Q: What does r2SCAN+U give for V2Y2O7 (#2) (T/K = 600)?
A: The phonon frequency below which 50% of the heat is carried for a grain size of 100 nm is 68 1/cm and the phonon frequency below which 90% of the heat is carried for a grain size of 100 nm is 238 1/cm.

Q: What does r2SCAN+rVV10 give for SiTe (Cmc21) (at 300 K)?
A: The phonon frequency below which 50% of the heat is carried for a grain size of 100 nm is 71 1/cm and the phonon frequency below which 90% of the heat is carried for a grain size of 100 nm is 253 1/cm.

Q: What does DFT-r2SCAN give for BiAgOF2 (#63) (T/K = 300)?
A: The phonon frequency below which 50% of the heat is carried for a grain size of 100 nm is 54 1/cm and the phonon frequency below which 90% of the heat is carried for a grain size of 100 nm is 242 1/cm.

Q: What does r2SCAN+U give for huntite-type LaFe3B4O12 (T/K = 300)?
A: The phonon frequency below which 50% of the heat is carried for a grain size of 100 nm is 92 1/cm and the phonon frequency below which 90% of the heat is carried for a grain size of 100 nm is 227 1/cm.

Q: What does r2SCAN+U give for Ca5FeO6 (C2/m) (at 300 K)?
A: The phonon frequency below which 50% of the heat is carried for a grain size of 100 nm is 109 1/cm and the phonon frequency below which 90% of the heat is carried for a grain size of 100 nm is 338 1/cm.

Q: What does DFT-r2SCAN give for Fe2Se3 (#12) (T/K = 300)?
A: The phonon frequency below which 50% of the heat is carried for a grain size of 100 nm is 51 1/cm and the phonon frequency below which 90% of the heat is carried for a grain size of 100 nm is 143 1/cm.

Q: What does DFT-r2SCAN give for PdMgTeO6 (#163) (T/K = 300)?
A: The phonon frequency below which 50% of the heat is carried for a grain size of 100 nm is 116 1/cm and the phonon frequency below which 90% of the heat is carried for a grain size of 100 nm is 210 1/cm.

Task: estimate the DFT-r2SCAN result for RhInSr3O6 (#167) (T/K = 300).
Answer: phonon frequency below which 50% of the heat is carried for a grain size of 100 nm 85 1/cm and phonon frequency below which 90% of the heat is carried for a grain size of 100 nm 243 1/cm

Task: estimate the r2SCAN+U result for VYO3 (#185) (T/K = 600).
Answer: phonon frequency below which 50% of the heat is carried for a grain size of 100 nm 86 1/cm and phonon frequency below which 90% of the heat is carried for a grain size of 100 nm 193 1/cm

Q: What does r2SCAN+U give for Cr2P3O11 (#15) (T/K = 300)?
A: The phonon frequency below which 50% of the heat is carried for a grain size of 100 nm is 85 1/cm and the phonon frequency below which 90% of the heat is carried for a grain size of 100 nm is 243 1/cm.

Task: estimate the r2SCAN+U result for VB2O4 (C2/c) (at 300 K).
Answer: phonon frequency below which 50% of the heat is carried for a grain size of 100 nm 184 1/cm and phonon frequency below which 90% of the heat is carried for a grain size of 100 nm 429 1/cm

Q: What does DFT-r2SCAN give for WNbBa2N5 (#36) (T/K = 600)?
A: The phonon frequency below which 50% of the heat is carried for a grain size of 100 nm is 68 1/cm and the phonon frequency below which 90% of the heat is carried for a grain size of 100 nm is 335 1/cm.

Q: What does r2SCAN+rVV10 give for ZrSeS (#11) (T/K = 600)?
A: The phonon frequency below which 50% of the heat is carried for a grain size of 100 nm is 60 1/cm and the phonon frequency below which 90% of the heat is carried for a grain size of 100 nm is 131 1/cm.

Task: estimate the DFT-r2SCAN result for Ga3K (#119) (T/K = 300).
Answer: phonon frequency below which 50% of the heat is carried for a grain size of 100 nm 42 1/cm and phonon frequency below which 90% of the heat is carried for a grain size of 100 nm 96 1/cm

Task: estimate the DFT-r2SCAN result for LaCuSeS (P21/c) (at 300 K).
Answer: phonon frequency below which 50% of the heat is carried for a grain size of 100 nm 41 1/cm and phonon frequency below which 90% of the heat is carried for a grain size of 100 nm 164 1/cm

Task: estimate the DFT-r2SCAN result for WCaBa2O6 (#87) (T/K = 300).
Answer: phonon frequency below which 50% of the heat is carried for a grain size of 100 nm 111 1/cm and phonon frequency below which 90% of the heat is carried for a grain size of 100 nm 363 1/cm

Q: What does r2SCAN+U give for Co2FeO4 (Imma) (at 600 K)?
A: The phonon frequency below which 50% of the heat is carried for a grain size of 100 nm is 102 1/cm and the phonon frequency below which 90% of the heat is carried for a grain size of 100 nm is 261 1/cm.

Task: estimate the DFT-r2SCAN result for RhSbTe (#198) (T/K = 600).
Answer: phonon frequency below which 50% of the heat is carried for a grain size of 100 nm 78 1/cm and phonon frequency below which 90% of the heat is carried for a grain size of 100 nm 154 1/cm

Q: What does DFT-r2SCAN give for SrGa2Si2O8 (P21/c) (at 300 K)?
A: The phonon frequency below which 50% of the heat is carried for a grain size of 100 nm is 55 1/cm and the phonon frequency below which 90% of the heat is carried for a grain size of 100 nm is 163 1/cm.

Task: estimate the DFT-r2SCAN result for RhAsTe (#198) (T/K = 300).
Answer: phonon frequency below which 50% of the heat is carried for a grain size of 100 nm 92 1/cm and phonon frequency below which 90% of the heat is carried for a grain size of 100 nm 181 1/cm

Task: estimate the r2SCAN+rVV10 result for Ga2CaBa2As4 (#12) (T/K = 300).
Answer: phonon frequency below which 50% of the heat is carried for a grain size of 100 nm 50 1/cm and phonon frequency below which 90% of the heat is carried for a grain size of 100 nm 110 1/cm

Q: What does r2SCAN+U give for V2HfF8 (#12) (T/K = 300)?
A: The phonon frequency below which 50% of the heat is carried for a grain size of 100 nm is 61 1/cm and the phonon frequency below which 90% of the heat is carried for a grain size of 100 nm is 209 1/cm.

Q: What does r2SCAN+rVV10 give for Sn5O6 (#14) (T/K = 300)?
A: The phonon frequency below which 50% of the heat is carried for a grain size of 100 nm is 54 1/cm and the phonon frequency below which 90% of the heat is carried for a grain size of 100 nm is 189 1/cm.

Q: What does r2SCAN+U give for V2NbO6 (#1) (T/K = 300)?
A: The phonon frequency below which 50% of the heat is carried for a grain size of 100 nm is 101 1/cm and the phonon frequency below which 90% of the heat is carried for a grain size of 100 nm is 299 1/cm.

Q: What does DFT-r2SCAN give for TaBaF7 (#11) (T/K = 300)?
A: The phonon frequency below which 50% of the heat is carried for a grain size of 100 nm is 53 1/cm and the phonon frequency below which 90% of the heat is carried for a grain size of 100 nm is 475 1/cm.

Q: What does DFT-r2SCAN give for BaGeOF4 (#57) (T/K = 300)?
A: The phonon frequency below which 50% of the heat is carried for a grain size of 100 nm is 62 1/cm and the phonon frequency below which 90% of the heat is carried for a grain size of 100 nm is 366 1/cm.

Q: What does DFT-r2SCAN give for Bi3(TeO6)(BO3) (P63) (at 300 K)?
A: The phonon frequency below which 50% of the heat is carried for a grain size of 100 nm is 40 1/cm and the phonon frequency below which 90% of the heat is carried for a grain size of 100 nm is 158 1/cm.

Q: What does r2SCAN+rVV10 give for IrSbS4 (#12) (T/K = 300)?
A: The phonon frequency below which 50% of the heat is carried for a grain size of 100 nm is 90 1/cm and the phonon frequency below which 90% of the heat is carried for a grain size of 100 nm is 153 1/cm.

Q: What does r2SCAN+U give for Ag2MnB2O6 (#148) (T/K = 600)?
A: The phonon frequency below which 50% of the heat is carried for a grain size of 100 nm is 87 1/cm and the phonon frequency below which 90% of the heat is carried for a grain size of 100 nm is 420 1/cm.

Task: estimate the DFT-r2SCAN result for ZnAs2O4 (#135) (T/K = 600).
Answer: phonon frequency below which 50% of the heat is carried for a grain size of 100 nm 57 1/cm and phonon frequency below which 90% of the heat is carried for a grain size of 100 nm 456 1/cm

Q: What does DFT-r2SCAN give for Nb2CuO6 (#2) (T/K = 300)?
A: The phonon frequency below which 50% of the heat is carried for a grain size of 100 nm is 99 1/cm and the phonon frequency below which 90% of the heat is carried for a grain size of 100 nm is 328 1/cm.

Q: What does DFT-r2SCAN give for SnMgN2 (#122) (T/K = 600)?
A: The phonon frequency below which 50% of the heat is carried for a grain size of 100 nm is 96 1/cm and the phonon frequency below which 90% of the heat is carried for a grain size of 100 nm is 250 1/cm.